Simulation summary

DFT-PBEsol gives the (100) facet of intermetallic HfNb$_{2}$Ga$_{2}$ (P4/mbm) (17.5 Å thin film) a density of states within about 0.2 eV of the Fermi level of 0.867 states/eV per atom.

DFT-PBEsol predicts that a neutral Al-on-Au antisite (5-fold site) in intermetallic Ca$_{2}$Au$_{3}$Zn$_{4}$Al (P$\bar{4}$m2) (30-atom simulation cell) has a density of states within about 0.4 eV of the Fermi level of 0.439 states/eV per atom.

DFT-r2SCAN gives the (100) surface of MgCuZn2Se4 (I-42m) (14.0 Å film) a density of states within about 0.2 eV of the Fermi level of 0.406 states/eV per atom.

DFT-PBEsol gives a Rh-on-Co substitution (next to 6 Co, 3 Ni and 3 Pd) in intermetallic Co$_{2}$Pd$_{2}$Ni$_{3}$ (R3m) (25% Rh doping) (remark: doubtful) a density of states within about 0.4 eV of the Fermi level of 1.397 states/eV per atom.